With DD-PBE0 on HSE06 geometries, we obtain for Pt on Ti's site in rutile TiO2 in P42/mnm (charge -1, spin 1/2, about D2h symmetry, nucleus: Ti with 6 O at 1.91 to 2.01 Å, 2.95 Å from the atom with the most spin, mean of 2 alike) (remark: hardly checked against measurements for such a metal; the orbital term is left out, and may be large) a dipolar hyperfine constant T for ⁴⁷Ti (A∥ = a_iso + 2T) of -0.45 MHz.
With HSE06 hybrid DFT, we obtain for an oxygen atom occupying a carbon lattice site paired with a titanium atom occupying a silicon lattice site in 4H-silicon carbide in No. 186 (4H polytype, charge -1, spin 1/2, on the hexagonal site of C and the quasi-cubic site of Si, about Cs symmetry, nucleus: Ti with 1 O at 2.04 Å, 3 C at 2.07 to 2.30 Å and 1 Si at 2.61 Å, part of the defect and with the most spin) (remark: transition-metal guests' couplings missed their lab check; the orbital term is left out, and may be large) a dipolar hyperfine constant T for ⁴⁷Ti (A∥ = a_iso + 2T) of 12.5 MHz.
Calculations on a hafnium atom occupying a zirconium lattice site paired with a titanium atom occupying a zirconium lattice site in monoclinic zirconium dioxide in No. 14 (charge -2, spin 1, about C1 symmetry, nucleus: Ti with 7 O at 2.15 to 2.34 Å, part of the defect and with the most spin) with PBEsol on HSE06 geometries (remark: transition-metal guests' couplings missed their lab check; the orbital term is left out, and may be large) yield a dipolar hyperfine constant T for ⁴⁷Ti (A∥ = a_iso + 2T) of -2.76 MHz.